formula  symmetry  functional  remark  result
cubic perovskite LaGaO3  -  HLE17  -  50th-percentile optical transition energy 7.671 eV
orthorhombic Ru2Rh3Ag3  Pmm2, orthorhombic  PBEsol  -  calculated density 11.88 g/cm³; ⟨dNN⟩ 2.677 Å; lattice parameter a 4.435 Å; b 5.459 Å; unit-cell parameter c 4.816 Å; mean distance d_avg of the 12 nearest atoms from the Rh site 2.735 Å
cubic CaPd3B  Pm-3m, cubic  r2SCAN  -  average volume per atom 16 Å3/atom
cubic Nb6MnAl  Pm-3, cubic  PBEsol  without LO-TO splitting  highest phonon wavenumber at q = 0 (without LO–TO splitting) 319 1/cm